Computed values

Task: estimate the LDA result for CaTi2O4-type magnesium aluminate.
Answer: computed largest eigenvalue gap in the neighborhood of the Fermi level 5.202 eV and computed energy separation between the highest filled and lowest empty states 5.202 eV

Q: What does DD-RSH-CAM give for a S(O) center (site 2 of 3) in Hf3Sr2O8 (C2/m) (1 out of 16)?
A: The computed largest eigenvalue gap in the neighborhood of the Fermi level is 6.459 eV and the computed energy separation between the highest filled and lowest empty states is 6.459 eV.

Task: estimate the r²SCAN result for a Ta(Zr) center (site 1 of 2) in GaZnZr4C2 (P-6m2) (1 out of 16).
Answer: energy of substitution 0.13 eV

Q: What does r²SCAN give for Zr3Co4Ge4 (C2/m)?
A: The lattice parameter along the a axis is 7.618 Å, the cell length b is 12.89 Å and the lattice constant c is 3.829 Å.

Q: What does r²SCAN give for WNbB(100) surface (Cmcm) (thickness t = 6.5 Å)?
A: The mean nearest-neighbor separation is 2.211 Å, the film thickness (nucleus to nucleus) is 4.823 Å and the shortest interatomic distance is 1.795 Å.

Task: estimate the PBEsol result for Mn2Ni (Pnma) (remark: doubtful).
Answer: density of states N(E) averaged over approximately EF ± 0.4 eV 1.003 states/eV per atom, spin polarisation near the Fermi level 0.10 % and maximum local spin moment 2.282 μB

Task: estimate the r²SCAN+rVV10 result for GaNi2Co5 (Amm2).
Answer: density of states N(E) averaged over approximately EF ± 0.4 eV 0.789 states/eV per atom, spin polarisation near the Fermi level -60.48 % and maximum local spin moment 1.981 μB

Q: What does r²SCAN+rVV10 give for Zn2HgS2Te (P3m1)?
A: The computed energy separation between the highest filled and lowest empty states is 0.000 eV.

Q: What does HSE06 give for ZrScP2 (R-3m) (remark: doubtful: it includes the strain energy of another functional's geometry)?
A: The formation energy from the elements is -1.64 eV/atom.

Q: What does MACE-MPA-0 (machine-learned potential) give for PtPd2NiY4As4 (Pm)?
A: The bulk modulus B0 is 102 GPa.

Task: estimate the BEEF-vdW result for Cd substituting for Cu in CuF3 (Im-3) (1 in 8).
Answer: density of states N(E) averaged over approximately EF ± 0.4 eV 0.524 states/eV per atom

Q: What does HISS give for Y substituting for Ba in BaZrAs2O8 (C2/m) (1 in 4) (remark: doubtful)?
A: The total spin moment per cell is 0.000 μB and the maximum local spin moment is 0.093 μB.